[r2SCAN+rVV10] crystalline CuI (space group F-43m), etch reaction CuI(s) + pyridine(g) → CuI(py)(g) (py = pyridine): overall reaction energy per atom removed = 0.57 eV
[RPBE//r2SCAN+rVV10] fluorinated monoclinic ZrO2(-111), with 18.0 F per nm², reaction Zr* + 4 F* + 3 Si(CH3)3(OCH3)(g) → Zr vacancy + ZrF(OCH3)3(g) + 3 SiF(CH3)3(g) at a top Zr atom (originally bonded to already come out onto the surface, 6.4 Å from its site, and has 6 F), in a rebuilt form of the surface, 1.33 nm² cell (remark: r2SCAN+rVV10 missed its lab check on which materials etch; the surface has many rebuilt forms, and lower ones may exist; the surface is metastable, as it has a lower form): overall reaction energy per atom removed = 0.55 eV